First-principles data

Formula & Case & Method & Remark & ²⁹Si isotropic hyperfine coupling constant [MHz] & b(²⁹Si) (A∥ = a + 2b) [MHz] \\
\hline
diamond cubic Si & Au–C complex ($\mathrm{Au_{Si}}$–$\mathrm{C_{i}}$), charge 0, spin 3/2, about Cs symmetry, nucleus: Si with 1 C at 1.83 Å, 3 Si at 2.32 to 2.50 Å and 1 Au at 2.48 Å, 1.83 Å from the atom with the most spin & DD-PBE0 on HSE06 geometries & a state with opposed spins is lower; the ground state is unsure; the isotropic part lacks core polarization & 10.6 & -5.25 \\